First-principles data

1. V$_4$MnIr$_5$ (space group P4/mmm, #123): SevenNet-l3i5 (machine-learned potential) elastic constant C44 154.8 GPa, Poisson's ratio (Hill average) 0.320
2. CdAt$_2$ (space group R$\bar{3}$m, #166): PET-MAD-S 1.6+D3(BJ) (machine-learned potential) elastic constant C44 8.78 GPa, Poisson's ratio (Hill average) 0.284
3. SrAcO$_2$I (space group I4mm, #107): r2SCAN elastic constant C44 7.08 GPa, Poisson's ratio (Hill average) 0.289, longitudinal speed of sound in a polycrystal 3.107 km/s, transverse speed of sound in a polycrystal 1.694 km/s, elastic Debye temperature 190.3 K
4. Hf2WGa2 (space group P4/mbm): SevenNet-l3i5 (machine-learned potential) elastic constant C44 54.69 GPa, Poisson's ratio (Hill average) 0.365, longitudinal speed of sound in a polycrystal 4.256 km/s, transverse speed of sound in a polycrystal 1.959 km/s, elastic Debye temperature 251.1 K